{"formula": "F-43m InAs(100) on Fd-3m ZnGa2O4(100), fit 2", "xc": "r²SCAN+rVV10", "W_sep [J/m2]": 2.10, "shortest distance across the interface [Å]": 2.21, "interface dipole potential step ΔV [eV]": -0.556}